formula  space group  method  remark  net spin moment [μB/atom]
chalcopyrite ZnSiAs2  -  HSE06  -  0.00
Ag2HgGeTeS3  P1  r²SCANh  -  0.00
ScRhSi2  Pnma  r²SCAN  -  0.00
ZnZr8N4  I4/m  r²SCAN  -  0.00
1T-HfSe2  -  r²SCAN+rVV10  -  0.00
CaCu2Ga2  I4/mmm  r²SCAN  -  0.00
BiInTa2O8  P-1  r²SCAN  -  0.00
BaMg2S3  Immm  r²SCAN  -  0.00
Ba6YMn(BO3)6  P-1  r²SCAN+U  the magnetic order is undecided  0.12
Ge5Te6  R-3m  r²SCAN+rVV10  -  0.00
RaCo2(PO4)2  P-3  r²SCAN+U  -  0.00
MgPt3O6  Cmmm  r²SCAN  -  0.00
MnUO4  Imma  r²SCAN+U  -  0.83
Ag2HgGeO4  Fmm2  r²SCAN  -  0.00
Li3TbP2  P-3m1  r²SCAN  4f moments left out  0.00
LaAg2Si2  I4/mmm  r²SCAN  -  0.00
Ba2ZnN2  I4/mmm  r²SCAN  -  0.00
Eu2SbI  R-3m  r²SCAN  -  0.00
Sc5GaTe4  I4/m  r²SCAN+rVV10  -  0.00
stillwellite-type BaBPO5  -  r²SCAN+rVV10  -  0.00
KVO3  Pbcm  r²SCAN+U  -  0.00
Cu2GaBS4  I-4  r²SCAN+rVV10  -  0.00
Ca2GeVO6  P21/c  r²SCAN+U  -  0.10
Ag3SnTe3  P21/c  HSEsol  -  0.00